Calculated properties

- orthorhombic Ga2AlN3 (No. 71): SevenNet-l3i5+D3(BJ) (machine-learned potential) shear modulus (VRH average) 112.3 GPa, VRH Young's modulus 291.0 GPa
- hexagonal Au2BiSn (No. 187): PET-OMAD-S (machine-learned potential) shear modulus (VRH average) 19.81 GPa, VRH Young's modulus 55.09 GPa, C11 104.6 GPa, C12 69.66 GPa, C13 69.38 GPa, C33 136.1 GPa